{"compound": "La2Au3Ag", "space_group": "Fmmm", "system": "In replacing Au (site 1 of 2), 1 in 18", "method": "r2SCAN", "remark": "doubtful", "energy of substitution [eV]": 0.1}